Compound & Functional & Remark & Energy of reaction with all species adsorbed separately [eV] \\
\hline
BH$_2$* → BH* + H* on Ru(0001) & optB88-vdW//rev-vdW-DF2 & not checked against measurements & -0.07 \\
NH$_2$N* → NHN* + H* on Mo(321) & RPBE//rev-vdW-DF2 & not checked against measurements & -0.42 \\